First-principles data

Compound & Case & Functional & Remark & Result \\
\hline
non-crystalline InGaZnO4 formed by cooling at 3 kelvin per picosecond & O atom (neighbours Ga at 1.86 Å (which has 4 O), Zn at 1.94 Å (4 O), In at 2.09 Å (5 O)), pristine structure from quench run 1, 1 eV line broadening, absolute energy scale set by the measured peak of ZnO & LAK with a full core hole on r2SCAN geometries & not checked against measurements; a learned potential made the glass & oxygen K-edge photoabsorption cross section at peak 1 of 3 0.98 Mb; σ_abs at O K-edge peak 2 of 3 0.78 Mb; σ_abs at the 3rd of 3 O K-edge peaks 0.44 Mb \\
amorphous In-Ga oxide (In:Ga = 1:1) & O atom (neighbours Ga at 1.88 Å (which has 5 O), In at 2.05 Å (6 O), In at 2.32 Å (7 O)), defect-free, quenched sample 1, 1 eV broadening, energy scale calibrated to ZnO's measured peak & r2SCAN with half a core hole & not checked against measurements; a learned potential made the glass & oxygen K-edge photoabsorption cross section at peak 1 of 4 1.25 Mb; σ_abs at O K-edge peak 2 of 4 0.88 Mb; σ_abs at the 3rd of 4 O K-edge peaks 0.69 Mb; cross section at the 4th of 4 maxima in the O K-edge XANES 0.65 Mb \\